Simulation summary

At the PBEsol level, WV3O8 (space group P2/m, no. 10) shows a formation enthalpy of -2.37 eV/atom.